Pt<sub>5</sub>PbGe (P4/mmm, No. 123)
functional: DFT-r2SCAN
C<sub>33</sub>: 260.1 GPa
C<sub>44</sub>: 55.65 GPa
Hill-averaged Poisson ratio: 0.360
polycrystalline longitudinal sound velocity: 3.939 km s⁻¹
aggregate shear-wave velocity V<sub>S</sub>: 1.840 km s⁻¹
Θ<sub>D</sub> (elastic): 240.5 K